Calculated properties

LAK on r2SCAN geometries predicts that 4H-SiC:Sb (P63mc, [Sb] = 1.0×10²¹ cm⁻³, 2.08% of Si sites) (dopants: neutral and periodic, site: hexagonal, neighbors: 4 C, lattice: undoped r2SCAN, site symmetry: 3m, SOC: off) (remark: not checked against measurements; another form is close in energy, and other methods may prefer it) has a scattering potential of the dopant for conduction electrons (product of cell volume and r.m.s. matrix element, wave vector change 1.18 Å⁻¹, 0.00 eV from the band edge) of 18 eV Å³.
TASK on r2SCAN geometries predicts that Si3Ge (P-4m2) with Sb on 3.12% of the Ge sites (3.8×10²⁰ cm⁻³) (ordered alloy, periodic array of neutral dopants, at the undoped r2SCAN lattice, no spin-orbit coupling) (remark: not checked against measurements) has a scattering potential of the dopant for conduction electrons (product of cell volume and r.m.s. matrix element, wave vector change 0.57 Å⁻¹, 0.21 eV from the band edge) of 13 eV Å³.
TASK on r2SCAN geometries predicts that hexagonal ZnO (P63mc) with Al substituting for 2.78% of the Zn atoms (1.2×10²¹ cm⁻³) (periodic neutral impurities, r2SCAN lattice of the undoped host, spin-orbit coupling neglected) (remark: not checked against measurements) has a scattering potential of the dopant for conduction electrons (product of cell volume and r.m.s. matrix element, wave vector change 0.60 Å⁻¹, 1.05 eV from the band edge) of 12 eV Å³.
LAK on r2SCAN geometries gives InAs (F-43m) with Tl on 3.12% of the In sites (5.6×10²⁰ cm⁻³) (periodic array of neutral dopants, at the undoped r2SCAN+rVV10 lattice, no spin-orbit coupling) (remark: not checked against measurements) a scattering potential of the dopant for conduction electrons (product of cell volume and r.m.s. matrix element, wave vector change 0.90 Å⁻¹, 1.27 eV from the band edge) of 83 eV Å³.
DFT (r2SCAN) predicts that β-Ga<sub>2</sub>O<sub>3</sub> (C2/m) with 2.78% I occupancy of the O sublattice (N_I = 1.6×10²¹ cm⁻³) (periodic array of neutral dopants, site beside 3 Ga (1 of them tetrahedral), at the undoped r2SCAN lattice, no spin-orbit coupling) (remark: not checked against measurements; forms that distort the whole host were lower) has a scattering potential of the dopant for conduction electrons (product of cell volume and r.m.s. matrix element, wave vector change 0.67 Å⁻¹, 1.21 eV from the band edge) of 78 eV Å³.
HSE06 on r2SCAN geometries gives Sn-substituted Si<sub>3</sub>Ge (P-4m2, 3.12% of Ge atoms replaced, dopant density 3.8×10²⁰ cm⁻³) (ordered alloy supercell, periodic charge-neutral doping, pristine r2SCAN lattice constants, SOC not included) (remark: not checked against measurements) a scattering potential of the dopant for conduction electrons (product of cell volume and r.m.s. matrix element, wave vector change 0.57 Å⁻¹, 0.21 eV from the band edge) of 3 eV Å³.
TASK on r2SCAN geometries gives Sn-doped SiGe (F-43m, 3.7×10²⁰ cm⁻³, 1.56% of Si sites substituted) (ordered alloy supercell, periodic charge-neutral doping, pristine r2SCAN lattice constants, SOC not included) (remark: not checked against measurements) a scattering potential of the dopant for conduction electrons (product of cell volume and r.m.s. matrix element, wave vector change 0.57 Å⁻¹, 0.04 eV from the band edge) of 32 eV Å³.
TASK on r2SCAN geometries predicts that 1.85 at.% P-substituted Ge (Fd-3m, impurity density 8.1×10²⁰ cm⁻³) (periodic arrangement of neutral dopant atoms, undoped bulk r2SCAN cell dimensions, without spin-orbit coupling, E<sub>CBM</sub> evaluated at L) (remark: not checked against measurements) has a scattering potential of the dopant for conduction electrons (product of cell volume and r.m.s. matrix element, wave vector change 0.64 Å⁻¹, 0.25 eV from the band edge) of 68 eV Å³.